DFT results

Formula  Symmetry  Case  Theory  Remark  Result
BiCsHIn  P3m1, #156  (112̄0)-oriented surface, slab thickness = 9.5 Å  AM05  -  computed minimum direct band gap 1.124 eV
HfPdSi  Pnma  Zr substituting for Hf, 1 in 16  SG4  doubtful: it includes the strain energy of another functional's geometry  substitution energy E_sub -0.16 eV
Si₂V  I4/mmm, #139  neutral vanadium on the silicon site, supercell size: 27 atoms  LDA  -  mean density of states in a window of roughly ±0.4 eV centred on E_F 0.490 states/eV per atom
Ge₆S₂Se₃Te  P1, #1  -  PET-MAD-S 1.6 (machine-learned potential)  doubtful: it relaxed to a cell whose proportions differ from the given one's by over 8%  Voigt–Reuss–Hill shear modulus 15.08 GPa; VRH Young's modulus 37.05 GPa; frequency of the highest optical mode at Γ in the computed cell 257.1 cm-1; ν_H 0.228; polycrystalline longitudinal elastic wave velocity v_l 2.942 km s⁻¹; speed of sound (shear waves, polycrystal) 1.746 km s⁻¹
GaGeLaZn₂  Imm2, #44  (100)-oriented surface, slab thickness = 8.5 Å  PET-MAD-S 1.6 (machine-learned potential)  -  surface energy γ 1.02 J/m^2
AgCl₆Fr₂In  Fm3̄m, #225  V_Fr⁰, 40-atom supercell, referenced to the pure elements  r²SCAN  -  formation energy E_f 5.40 eV
Ag₄Cu  P4/nmm, #129  (100)-oriented surface, slab thickness = 7.1 Å  HSE  doubtful: it includes the strain energy of another functional's geometry  surface energy γ 0.97 J/m^2
C₂Hf₄SbZn  P6̄m2, #187  V_Hf⁰ (site 1 of 2), 32-atom supercell, referenced to the pure elements  SevenNet-0 (machine-learned potential)  -  formation energy E_f 3.49 eV
LaScPtNiZn4  Amm2  -  HSE  -  computed bandgap 0.00 eV
N₅Ti₂V₂Zr  R3̄m, #166  -  PBEsol+DMFT  -  largest paramagnetic-state d-shell local moment at long times 0.983 Bohr magnetons; maximum short-time (τ = 0) d-shell moment 2.003 Bohr magnetons
ordered NbWS₂.₅Te₁.₅  Cm, #8  Br_S (site 2 of 5), substitution level 1/10  rVV10  doubtful: the cells may differ in a second way, such as a distortion that only some of them made, so their differences needn't come from the stated change  mean density of states in a window of roughly ±0.4 eV centred on E_F 0.400 states/eV per atom
Ni₃Si₄Ti₂  P3̄m1, #164  (112̄0)-oriented surface, slab thickness = 3.8 Å  HSE12s  -  computed bandgap 0.00 eV